DFT results

At the a collision-limit estimate on r2SCAN-D4//PBE0-D3(BJ) level, the gas-phase reaction GeH3(NEt2) → GeH3 + NEt2 (remark: not checked against measurements) shows a common logarithm of an upper bound on the high-pressure-limit rate constant in s⁻¹ at 200 °C of -10.0, a common logarithm of an upper bound on the high-pressure-limit rate constant in s⁻¹ at 300 °C of -5.0 and a common logarithm of an upper bound on the high-pressure-limit rate constant in s⁻¹ at 400 °C of -1.5.
According to a collision-limit estimate on ωB97M(2)//PBE0-D3(BJ), the gas-phase reaction Co(SiCl3)(CO)4 → Co(SiCl3)(CO)3 + CO (remark: not checked against measurements; a ground state's spin is unsure) has a common logarithm of an upper bound on the high-pressure-limit rate constant in s⁻¹ at 200 °C of -1.4, a common logarithm of an upper bound on the high-pressure-limit rate constant in s⁻¹ at 300 °C of 2.1 and a common logarithm of an upper bound on the high-pressure-limit rate constant in s⁻¹ at 400 °C of 4.5.
According to a collision-limit estimate on ωB97M(2)//PBE0-D3(BJ), the gas-phase reaction GaMe2(O2CH) → GaMe2 + O2CH (remark: not checked against measurements) has a common logarithm of an upper bound on the high-pressure-limit rate constant in s⁻¹ at 200 °C of -35.5, a common logarithm of an upper bound on the high-pressure-limit rate constant in s⁻¹ at 300 °C of -25.9 and a common logarithm of an upper bound on the high-pressure-limit rate constant in s⁻¹ at 400 °C of -19.2.
According to a collision-limit estimate on ωB97M-V//PBE0-D3(BJ), the gas-phase reaction Hf(tBu)4 → Hf(tBu)3 + tBu (remark: not checked against measurements; the functionals disagree widely) has a common logarithm of an upper bound on the high-pressure-limit rate constant in s⁻¹ at 200 °C of -11.2, a common logarithm of an upper bound on the high-pressure-limit rate constant in s⁻¹ at 300 °C of -5.5 and a common logarithm of an upper bound on the high-pressure-limit rate constant in s⁻¹ at 400 °C of -1.5.